## Fe(OH)Br (space group C2/m, #12)
r2SCAN+U+rVV10 results
electric field gradient Vzz at Fe: 16.8 ×10²¹ V/m²
quadrupole asymmetry parameter for iron: 0.23
electric field gradient Vzz at O: 10.5 ×10²¹ V/m²
quadrupole asymmetry parameter for oxygen: 0.30
absolute value of eQV_zz/h at the oxygen nucleus: 6.49 MHz
maximum oxygen nuclear quadrupole resonance (NQR) frequency: 1.91 MHz

## In2SbP (space group P-4m2)
r2SCAN+rVV10 results
E above hull: 51 meV per atom
cohesive energy (E_coh): 3.13 eV per atom
crystallographic density Dx: 5.32 g/cm³
ΔHf (incl. SOC): -0.228 eV per atom

## ordered HfTa0.5Nb2.5 (space group I4/mmm, #139)
r²SCAN results
mean net atomic charge of Hf from Bader analysis: 0.65 e
mean net atomic charge of Ta from Bader analysis: -0.24 e
mean net atomic charge of Nb from Bader analysis: -0.21 e

## Ni14GeAs (space group P4/mmm, #123)
r²SCAN results
electric field gradient Vzz at Ge: -0.60 ×10²¹ V/m²
quadrupole asymmetry parameter for germanium: 0.86
absolute value of eQV_zz/h at the germanium nucleus: 2.86 MHz
maximum germanium nuclear quadrupole resonance (NQR) frequency: 0.446 MHz
electric field gradient Vzz at As: 1.29 ×10²¹ V/m²
quadrupole asymmetry parameter for arsenic: 0.77

## InGa7Sb8 (space group F-43m)
GW (G₀W₀@HSE06) results
theoretical Eg: 0.70 eV

## Ba2MgNbO6 (space group Fm-3m, #225)
r²SCAN results
Nb–O nearest-neighbor distance: 1.99 angstrom
Mg–O nearest-neighbor distance: 2.11 angstrom
Ba–O nearest-neighbor distance: 2.90 angstrom

## V3Ru (space group Immm, #71)
r²SCAN results
average volume per atom: 13.2 A^3/atom

## Ba3PbCl8 (space group I4/mmm)
r2SCAN+rVV10 results
theoretical Eg: 4.81 eV

## SrCu(CO3)2 (space group P-1, #2)
r2SCAN with spin–orbit coupling results
μ_orb of Cu (spins ∥ [1 −0.32 −0.41]): 0.028 Bohr magnetons
μ_orb of Cu (spins ∥ [0.68 0.17 1]): 0.029 Bohr magnetons

## Sc5ZrCo4 (space group P4/mmm, #123)
r²SCAN results
PDOS(EF) of scandium 3d orbitals per eV per atom of Sc: 0.35
PDOS(EF) of zirconium 4d orbitals per eV per atom of Zr: 1.10
PDOS(EF) of cobalt 3d orbitals per eV per atom of Co: 0.16

## zinc orthotellurate (space group R3, #146)
r2SCAN shifted to the HSE06 gap results
n∞: 1.97
high-frequency dielectric constant: 3.89
n(589 nm): 2.01
long-wavelength birefringence: 0.026
optical birefringence at 589 nm: 0.025
Abbe number: 32

## Pb2YbSbO6 (space group C2/m, #12)
r²SCAN results
m* of holes at 16° from the normal to (001): 2.3 m₀
hole mass 16° off the a-axis: 4.0 m₀
effective mass of holes in the b direction: 5.0 m₀

## monoclinic sodium vanadyl phosphate
r2SCAN+U results
⟨V_Bader⟩(Na): 8.0 Å^3
⟨V_Bader⟩(V): 7.0 Å^3
⟨V_Bader⟩(P): 2.8 Å^3
⟨V_Bader⟩(O): 14.0 Å^3

## Tl3Cr2USe6 (space group C2/m, #12)
r2SCAN+rVV10 results
magnetic moment per atom: 0.75 Bohr magnetons per atom

## ThGaAl (space group P-6m2, #187)
r²SCAN results
E_form: -0.65 eV per atom

## Sr5Sn3F (space group I4/mcm, #140)
r²SCAN results
density of states at the Fermi energy: 0.43 per eV per atom